First-principles data

Within r2SCAN meta-GGA, K2PbHgF6 (P4mm) is found to have a density-of-states mass of conduction electrons of 1.2 m0, a 300 K effective density of conduction-band states NC of 3.2e+19 cm^-3, an energy separation to the next conduction band of 3.11 eV, a hole mass of 0.94 m0, a valence band DOS mass of 1.0 m0 and a Nv at room temperature of 2.5e+19 cm^-3.